PET-OMAD-S (machine-learned potential) gives Ba<sub>2</sub>Ag<sub>3</sub>In<sub>6</sub> (P-62m) (remark: without LO-TO splitting) a highest phonon wavenumber at q = 0 (without LO–TO splitting) of 156 cm⁻¹. PET-OMAD-S (machine-learned potential) predicts that Y<sub>3</sub>PBi<sub>2</sub> (P-3m1) (remark: without LO-TO splitting) has a highest phonon wavenumber at q = 0 (without LO–TO splitting) of 253 cm⁻¹. GGA-PBEsol gives SrCuCo2F8 (Cmmm) (remark: without LO-TO splitting) a highest phonon wavenumber at q = 0 (without LO–TO splitting) of 455 cm⁻¹. EAM (force field) predicts that Fe<sub>3</sub>PdNi<sub>6</sub> (P2<sub>1</sub>/m) (remark: without LO-TO splitting) has a highest phonon wavenumber at q = 0 (without LO–TO splitting) of 278 cm⁻¹. GGA-PBEsol gives Au<sub>3</sub>Cu<sub>7</sub> (C2/m) (remark: without LO-TO splitting) a highest phonon wavenumber at q = 0 (without LO–TO splitting) of 220 cm⁻¹. PET-OMat-S (machine-learned potential) gives Ti<sub>4</sub>AlGeN<sub>2</sub> (P-6m2) (remark: without LO-TO splitting) a highest phonon wavenumber at q = 0 (without LO–TO splitting) of 585 cm⁻¹. MACE-MPA-0 (machine-learned potential) gives FeCo<sub>2</sub>Ni<sub>2</sub> (R3m) (remark: without LO-TO splitting) a highest phonon wavenumber at q = 0 (without LO–TO splitting) of 247 cm⁻¹. PET-OMat-S (machine-learned potential) gives Ta<sub>4</sub>Ru<sub>5</sub>Zn (P4/mmm) (remark: without LO-TO splitting) a highest phonon wavenumber at q = 0 (without LO–TO splitting) of 215 cm⁻¹. GGA-PBEsol predicts that TaCo<sub>8</sub> (I4/mmm) (remark: without LO-TO splitting) has a highest phonon wavenumber at q = 0 (without LO–TO splitting) of 285 cm⁻¹. r²SCAN gives MnCo<sub>2</sub>Ga<sub>3</sub> (P4/mmm) (remark: without LO-TO splitting) a highest phonon wavenumber at q = 0 (without LO–TO splitting) of 253 cm⁻¹. PET-OMAD-S (machine-learned potential) predicts that Zr<sub>3</sub>Ti<sub>3</sub>GeSi<sub>2</sub> (P-62m) (remark: without LO-TO splitting) has a highest phonon wavenumber at q = 0 (without LO–TO splitting) of 334 cm⁻¹. MACE-MPA-0 (machine-learned potential) gives Ga<sub>4</sub>AlAs<sub>5</sub> (Imm2) (remark: without LO-TO splitting) a highest phonon wavenumber at q = 0 (without LO–TO splitting) of 332 cm⁻¹. r²SCAN gives In<sub>2</sub>Ga<sub>2</sub>N<sub>3</sub>As (Cm) (remark: without LO-TO splitting) a highest phonon wavenumber at q = 0 (without LO–TO splitting) of 560 cm⁻¹. PET-MAD-S 1.6 (machine-learned potential) predicts that CuInSTe (Cc) (remark: without LO-TO splitting) has a highest phonon wavenumber at q = 0 (without LO–TO splitting) of 291 cm⁻¹. GGA-PBEsol predicts that VIr8 (I4/mmm) (remark: without LO-TO splitting) has a highest phonon wavenumber at q = 0 (without LO–TO splitting) of 249 cm⁻¹. GGA-PBEsol gives BaCu<sub>4</sub>P<sub>2</sub> (R-3m) (remark: without LO-TO splitting) a highest phonon wavenumber at q = 0 (without LO–TO splitting) of 299 cm⁻¹.